crystal & space group & method & remark & result \\
\hline
C10H11NO4 & P-1 & r2SCAN+rVV10 & - & ΔE(VB1–VB2) 0.17 eV \\
Ba2Pd3ZnSn4 & P-4m2 & DFT-r2SCAN & - & optical absorption per unit volume of a small spherical particle in water between 400 and 700 nm 29 μm²/μm³; optical absorption per unit volume of a small spherical particle in water between 700 and 1350 nm 6.2 μm²/μm³ \\
Ba2GaGe3 & Fmmm & DFT-r2SCAN & - & electric field gradient Vzz at Ga -0.68 ×10²¹ V/m²; asymmetry parameter of the electric field gradient at Ga 0.61; magnitude of e²qQ/h at the Ga site 2.83 MHz; position of the highest-frequency peak in the gallium NQR spectrum 1.50 MHz \\
CsNa2TlI4 & P2/m & r2SCAN shifted to the HSE06 gap + spin-orbit coupling & - & direct absorption onset at α = 1 μm⁻¹ 3.62 eV; calculated absorption threshold measured from the band-gap energy 0.20 eV; direct absorption onset at α = 10 μm⁻¹ 3.78 eV; direct optical absorption coefficient α at λ = 589 nm 0.00 per μm; ideal solar cell efficiency η (thickness L = 0.5 μm, direct absorption) 0.8 % \\
Ag6CuF8 & C2/m & r2SCAN shifted to the HSE06 gap & - & refractive index at 589 nm for light polarized along b 1.87; n(589 nm) at 13° from the a axis 1.89; n(589 nm) at 16° from c 1.91 \\
NbZnGa2 & I-4m2 & DFT-r2SCAN & - & mean Bader effective charge QB of Nb 0.77 e; mean Bader effective charge QB of Zn -0.14 e; mean Bader effective charge QB of Ga -0.32 e \\
NbAuZn & I4mm & DFT-r2SCAN & - & Nb 4d orbital occupancy per atom 4.6; occupied Nb 4d band center relative to the Fermi level -2.03 eV; Au 5d orbital occupancy per atom 9.6; occupied Au 5d band center relative to the Fermi level -5.14 eV; Zn 3d orbital occupancy per atom 9.9; occupied Zn 3d band center relative to the Fermi level -7.44 eV \\
NbMnP & P21/m & DFT-r2SCAN & - & net magnetic moment μ 0.22 μ_B/atom \\
Sr2Cu2US5 & C2/m & DFT-r2SCAN & - & effective mass of electrons 3.70 m0 \\
LuRuB4 & Pbam & DFT-r2SCAN & - & atomic volume 9.8 Å³/atom \\
TiTaF & Cm & r2SCAN+rVV10 & - & L* 74; CIELAB red-green coordinate a* -2; CIELAB b* -3; chroma C* 3 \\
Rb3NdTm2Se6 & C2/m & r2SCAN+rVV10 & 4f levels left out & energy above the convex hull 5 meV atom⁻¹; ρ 5.56 g/cm^3 \\
C9H13NO3 & P21 & r2SCAN + spin-orbit coupling & - & magnitude of the valence-band spin splitting 0.00 meV; spin-splitting energy ΔE (CB) 0.00 meV \\
Sc6AlSb2 & P-62m & DFT-r2SCAN & - & bandgap calculated with spin–orbit coupling (SOC) 0.00 eV \\
Cu3Ag2Zn4 & C2/m & DFT-r2SCAN & - & elastic stiffness C46 -3.8 GPa \\
SrCuSn6 & P4/mmm & DFT-r2SCAN & - & ε″ (interband, 3 eV) 13; ε″ (interband, 5 eV) 4.0 \\